Simulation summary

* monoclinic GaAl₂Sb₃(133̄) slab (Cc): r²SCAN+rVV10 surface energy per unit area 0.74 J/m^2
* orthorhombic MgZn₂O₃(110) slab (Cmc2₁): DFT-r2SCAN surface energy per unit area 1.27 J/m^2
* orthorhombic MgMnB₄(021) slab (Cmmm): DFT-r2SCAN surface energy per unit area 2.22 J/m^2
* cubic InPaO₃(211) slab (Pm3̄m): DFT-r2SCAN surface energy per unit area 0.63 J/m^2
* cubic CsHgBr₃(310) slab (Pm3̄m): r²SCAN+rVV10 surface energy per unit area 0.21 J/m^2
* tetragonal MnAlSi(001) slab (P4/nmm): DFT-r2SCAN surface energy per unit area 1.67 J/m^2
* Mg4CdSe5 (P3m1), (01-11) surface: r²SCAN+rVV10 (remark: perhaps lowered by a distortion) surface energy per unit area 0.66 J/m^2
* tetragonal RbTeO₃(114) slab (I4mm): DFT-r2SCAN (remark: may be polar) surface energy per unit area 0.35 J/m^2